Simulation summary

Q: What does r²SCAN give for tetragonal Fe8Ge (iron germanide) (I4/mmm, #139)?
A: The density ρ is 7.92 g/cm^3, the energy relative to competing phases is 87 meV atom⁻¹, the cohesive energy is 4.54 eV/atom and the electronic density of states at the Fermi level N(EF) is 0.69 per eV per atom.

Q: What does r²SCAN give for orthorhombic V-Pt compound VPt4 (Cmmm, #65)?
A: The density ρ is 18.56 g/cm^3, the energy relative to competing phases is 0 meV atom⁻¹, the cohesive energy is 5.92 eV/atom and the electronic density of states at the Fermi level N(EF) is 0.93 per eV per atom.

Q: What does r²SCAN give for triclinic TaWO5 (tantalum tungsten oxide) (P-1, #2)?
A: The density ρ is 8.90 g/cm^3, the energy relative to competing phases is 54 meV atom⁻¹ and the cohesive energy is 6.89 eV/atom.

Task: estimate the r²SCAN result for orthorhombic Hf-Nb compound HfNb3 (Immm, #71).
Answer: density ρ 10.02 g/cm^3, energy relative to competing phases 44 meV atom⁻¹ and electronic density of states at the Fermi level N(EF) 1.42 per eV per atom

Task: estimate the r2SCAN+rVV10 result for orthorhombic Ag2SnSe2S (Cmc2_1, #36).
Answer: density ρ 5.58 g/cm^3, energy relative to competing phases 39 meV atom⁻¹ and cohesive energy 3.31 eV/atom

Q: What does r2SCAN+rVV10 give for CsBaBi (Pnma)?
A: The density ρ is 5.37 g/cm^3, the energy relative to competing phases is -41 meV atom⁻¹ and the cohesive energy is 2.77 eV/atom.

Q: What does r2SCAN+rVV10 give for Li2AgBi (F-43m)?
A: The density ρ is 7.13 g/cm^3, the energy relative to competing phases is 40 meV atom⁻¹, the cohesive energy is 2.62 eV/atom and the electronic density of states at the Fermi level N(EF) is 0.01 per eV per atom.

Task: estimate the r²SCAN result for Eu3Si4P6 (P21/m).
Answer: density ρ 4.44 g/cm^3, energy relative to competing phases 24 meV atom⁻¹, cohesive energy 4.27 eV/atom and electronic density of states at the Fermi level N(EF) 0.24 per eV per atom

Task: estimate the r²SCAN result for hexagonal ordered Mg0.75Zn0.25 (P6_3/mmc, #194).
Answer: density ρ 2.93 g/cm^3, cohesive energy 1.68 eV/atom and electronic density of states at the Fermi level N(EF) 0.295 per eV per atom
Experimentally, Mg0.75Zn0.25 (amorphous) has a density of 2.65 g/cm³ (metallic glass).

Task: estimate the r²SCAN result for orthorhombic HfCoSi (hafnium cobalt silicide) (Pnma, #62).
Answer: density ρ 10.25 g/cm^3, energy relative to competing phases -50 meV atom⁻¹, cohesive energy 6.06 eV/atom and electronic density of states at the Fermi level N(EF) 0.40 per eV per atom

Task: estimate the r²SCAN result for orthorhombic Ta-V-Ga compound TaVGa (Imma, #74).
Answer: density ρ 11.02 g/cm^3, energy relative to competing phases 44 meV atom⁻¹, cohesive energy 5.40 eV/atom and electronic density of states at the Fermi level N(EF) 0.61 per eV per atom

Task: estimate the r²SCAN result for cubic Li-Cu compound Li3Cu13 (Im-3m, #229).
Answer: density ρ 7.64 g/cm^3, energy relative to competing phases 18 meV atom⁻¹, cohesive energy 3.46 eV/atom and electronic density of states at the Fermi level N(EF) 0.31 per eV per atom